Computed values

## CaPdAs₂ (001) surface in #63, t_film = 9.3 Å
r2SCAN results
near-Fermi-level density of states (DOS, window half-width ≈ 0.2 eV): 0.522 states/eV per atom

## HfTi3Ge2Si6 in C2, As substituting for Ge (10-fold site), 1 in 6
HISS results
near-Fermi-level density of states (DOS, window half-width ≈ 0.4 eV): 0.245 states/eV per atom

## TiSn₂TaS₈ in #10
r2SCAN+D3(BJ) results
calculated energy gap: 0.00 eV

## CdClI in P21/m, sheet, 1 layer
HSE06+D3 results
nearest-neighbor distance averaged over all atoms: 2.743 Å
vertical distance between the top and bottom atoms: 3.600 Å
unit-cell edge length a: 4.119 Å
b-axis length: 6.941 Å

## Fe₃PtNi₂, (110) thin film, around 7 Å in thickness, indices relative to the ordered structure's axes
HSE06 results
magnetic moment per atom: 1.94 Bohr magnetons per atom

## Y8InSn5 in I-4, neutral Y interstitial, 28-atom cell
HSE06 results
remark: doubtful: the average over energy may be far from the value at the Fermi level itself, and can even change the other way
near-Fermi-level density of states (DOS, window half-width ≈ 0.4 eV): 0.396 states/eV per atom

## Ti₅Ru₄Pd in #123
BEEF-vdW results
near-Fermi-level density of states (DOS, window half-width ≈ 0.4 eV): 0.677 states/eV per atom

## Ca₃La₃Sn₄ in #38, Y substituting for La (YLa) (site 1 of 2), 1 of 9 replaced
HSE06 results
near-Fermi-level density of states (DOS, window half-width ≈ 0.4 eV): 0.457 states/eV per atom